Simulation summary

With r2SCAN+D3(BJ), we obtain for an atomically thin sheet of TaS2 (bilayer, parallel stacking, S over S) a workfunction of 5.11 eV.